Simulation summary

dielectric-dependent range-separated hybrid r2SCAN predicts that substrate-free 1L-WSi2N4 with one adsorbed Si atom (remark: such values missed their lab check) has a (0/+) CTL above the VBM of 0.69 eV, a (0/+) CTL below the CBM of 2.57 eV, an ε(+1/0) vs. vacuum of -5.10 eV, a (−/0) CTL above the VBM of 2.50 eV, a (−/0) CTL below the CBM of 0.76 eV and an ε(0/-1) vs. vacuum of -3.29 eV.
DFT-HSE06 predicts that a pair made of a substitutional Si atom and a monovacancy (Si(Ge)–V(Ge)) in Ge (germanium) (total magnetic moment 0 μB for q = 0 and 1 μB for q = -1, metastable configuration at q = -1) (remark: the spin is unsure; the pair isn't bound at some charges; depends on the cell's size) has a (−/0) CTL above the VBM of 0.22 eV and a (−/0) CTL below the CBM of 0.57 eV.
G0W0 from r2SCAN + r2SCAN+rVV10 relaxation energies predicts that Ta on Ge's site in Ge4SeS3 (P-1) (an ordered alloy, on the 2i site with 3 S neighbours at a mean 2.44 Å) (remark: spin-orbit coupling matters here, and is left out; less sure for a partly filled d or f shell; a charge may not be stable; not converged with the cell's size; not checked against measurements) has a (2+/3+) CTL above the VBM of 0.21 eV.
DFT-r2SCAN gives a pair made of a substitutional Ge impurity at the Zr site and a substitutional Y impurity at the Zr site (Ge(Zr)–Y(Zr)) in monoclinic zirconium(IV) oxide (lowest-energy structure taken separately for each charge) (remark: the pair may not be bound; its two charges lie on unlike sites or axes; not checked against measurements) a (3−/−) CTL above the VBM of 3.29 eV, a pressure dependence of the (-1/-3) level above EV, d(ET − EV)/dP of 47 meV/GPa and a pressure derivative of the (-1/-3) level depth below the conduction-band minimum of -46 meV/GPa.
DD-r2SCAN gives Y on Hf's site next to interstitial H in monoclinic HfO2 (P21/c) (net spin 1 μB at charge -1 and 0 μB at charge -2, in a metastable form at charge -2) (remark: one charge is never the lowest (negative U); the pair isn't bound at some charges) a (2−/−) CTL above the VBM of 6.31 eV and a (2−/−) CTL below the CBM of 0.27 eV.
DFT-r2SCAN predicts that a pair made of a substitutional C impurity at the O site and Cu at an interstitial site (C(O)–Cu(i)) in alpha-quartz silicon(IV) oxide (total magnetic moment 1 μB for q = -2 and 0 μB for q = -3, metastable configuration at q = -2) (remark: one charge is never the lowest (negative U); an unsure charge correction; this method missed its lab check) has a (3−/2−) CTL above the VBM of 4.95 eV and a (3−/2−) CTL below the CBM of 1.66 eV.
HISS predicts that Ge on Al's site next to a vacancy of N in wurtzite AlN (P63mc) (net spin 1 μB at charge -1 and 0 μB at charge -2, in a metastable form at charge -1) (remark: one charge is never the lowest (negative U); this method missed its lab check) has a (2−/−) CTL above the VBM of 4.61 eV and a (2−/−) CTL below the CBM of 2.01 eV.
DFT-r2SCAN predicts that a pair made of a vacancy on the O sublattice and a vacancy on the O sublattice (V(O)–V(O)) in HfZrO4 (hafnium zirconate) (Pc, No. 7) (Hf2Zr1-coordinated O site (⟨d⟩ 2.11 Å) and Hf2Zr2-coordinated O site (⟨d⟩ 2.19 Å), net magnetization 0 μB at charge -2, 1 μB at charge -3) (remark: one charge is never the lowest (negative U); one charge would lose its carrier to a band; this method missed its lab check) has a (3−/2−) CTL above the VBM of 4.52 eV and a (3−/2−) CTL below the CBM of -0.05 eV.
HISS predicts that a substitutional W impurity at the Al site (W(Al)) in α-aluminum(III) oxide (total magnetization (μB): 1 for q = -2, 0 for q = -3) (remark: one charge is never the lowest (negative U); a lower state was found; this method missed its lab check) has a (3−/2−) CTL above the VBM of 8.32 eV and a (3−/2−) CTL below the CBM of 1.12 eV.
G0W0 from r2SCAN + r2SCAN relaxation energies gives a substitutional Re impurity at the Ga site (Re(Ga)) in Al7GaN8 (Cm, No. 8) (alloy with an ordered atomic arrangement) (remark: spin-orbit coupling matters here, and is left out; less sure for a partly filled d or f shell; the host's gap may be too narrow; not converged with the cell's size; not checked against measurements) a (0/+) CTL above the VBM of 3.54 eV.
r2SCAN with HSE06 band edges gives a substitutional Bi impurity at the P site (Bi(P)) in Al3InP4 (P-43m, No. 215) (alloy with an ordered atomic arrangement) (remark: spin-orbit coupling matters here, and is left out; the host's gap may be too narrow) a (0/+) CTL above the VBM of 0.36 eV and a (0/+) CTL below the CBM of 2.04 eV.
DD-RSH-CAM gives Er on Ta's site in Aurivillius-phase SrBi2Ta2O9 (Cmc21) (remark: 4f levels left out) a (2−/0) CTL above the VBM of 1.60 eV and a (2−/0) CTL below the CBM of 2.83 eV.
r2SCAN+rVV10 with HSE06 band edges predicts that a substitutional Fe impurity at the Cd site (Fe(Cd)) in CdMg3Te4 (P-43m, No. 215) (alloy with an ordered atomic arrangement) (remark: spin-orbit coupling matters here, and is left out; less sure for a partly filled d or f shell; the host's gap may be too narrow; this method missed its lab check) has a (0/+) CTL above the VBM of 0.77 eV, a (0/+) CTL below the CBM of 1.98 eV, a (−/0) CTL above the VBM of 2.41 eV and a (−/0) CTL below the CBM of 0.35 eV.
DFT-HSE06 predicts that a substitutional P impurity at the O site (P(O)) in ZnO (zinc monoxide) (total magnetization (μB): 0 for q = +7, 1 for q = +6) (remark: it has rearranged away from the named sites; the same atoms are lower as another defect; an unsure charge correction) has a (6+/7+) CTL above the VBM of 0.25 eV and a (6+/7+) CTL below the CBM of 2.29 eV.
r2SCAN with HSE06 band edges + a polaron self-interaction correction gives Bi on Zn's site in MgZn3Se4 (P-43m) (an ordered alloy) (remark: spin-orbit coupling matters here, and is left out; the host's gap may be too narrow) a (0/+) CTL above the VBM of 1.94 eV and a (0/+) CTL below the CBM of 0.70 eV.
G0W0 from r2SCAN + r2SCAN relaxation energies gives P at an interstitial site (P(i)) in orthorhombic yttrium(III) fluoride (Pnma, No. 62) (remark: a lower state may be missing; an unsure finite-size correction; the host's gap may be too narrow; not converged with the cell's size; not checked against measurements) a (3+/5+) CTL above the VBM of 4.70 eV and a (+/3+) CTL above the VBM of 6.02 eV.